First-principles data

When Mn<sub>2</sub>GeO<sub>6</sub> in P4<sub>2</sub>/mnm is calculated with r²SCAN, the E<sub>f</sub> is -1.94 eV per atom.
We ran r²SCAN on RbFeZnP<sub>2</sub> in I-4m2 and found that its theoretical lowest direct bandgap is 0.53 eV.
When GdPd<sub>2</sub>Sn in Fm-3m is calculated with GGA-PBE, the site magnetic moment (max.) is 6.97 μB, the saturation magnetisation μ_0M_s is 0.00 T, the absolute spin polarisation at the Fermi level is 0.0 % and the lowest energy among non-FM spin configurations, referenced to FM is -3 meV per magnetic atom.
We ran r²SCAN on ThMnCuGe<sub>2</sub> in I-4m2 and found that its site magnetic moment (max.) is 3.50 μB, its saturation magnetisation μ_0M_s is 0.45 T, its absolute spin polarisation at the Fermi level is 30 % and its lowest energy among non-FM spin configurations, referenced to FM is 16 meV per magnetic atom.
When Sc2PtSn in Fm-3m is calculated with r²SCAN, the magnetic moment per atom is 0.00 μB per atom.
We ran DD-r2SCANH with spin-orbit coupling on Pb<sub>2</sub>HfTiO<sub>6</sub> in R3m and found that its DD-r²SCANH E<sub>g</sub>(min. direct) − E<sub>g</sub>(fundamental) is 0.00 eV.
When Fe<sub>2</sub>Ga<sub>2</sub>S<sub>5</sub> in R-3m is calculated with r²SCAN, the theoretical density is 3.90 g cm⁻³, the energy relative to the most stable decomposition products is 54 meV per atom and the cohesion energy is 3.95 eV per atom.
When GaCrSe2 in Fd-3m is calculated with GGA-PBE, the theoretical density is 5.61 g cm⁻³, the energy relative to the most stable decomposition products is 139 meV per atom, the cohesion energy is 3.37 eV per atom and the DOS(E<sub>F</sub>) is 0.36 per eV per atom.
When Ba<sub>2</sub>TaMoO<sub>6</sub> in Cmmm is calculated with r²SCAN, the theoretical density is 7.82 g cm⁻³, the energy relative to the most stable decomposition products is 14 meV per atom and the cohesion energy is 6.44 eV per atom.
We ran G0W0@r2SCAN on double perovskite Ba2YSbO6 in Fm-3m and found that its theoretical difference between the direct and fundamental G0W0 band gaps without excitonic effects is 0.00 eV.
We ran r²SCAN on VCrH2 in R-3m (no spin) and found that its G-modulus is 40 GPa and its modulus of elasticity is 114 GPa.
When Li<sub>3</sub>GaBr<sub>4</sub> in Pm-3m is calculated with r2SCAN+rVV10, the E<sub>f</sub> is -1.35 eV per atom.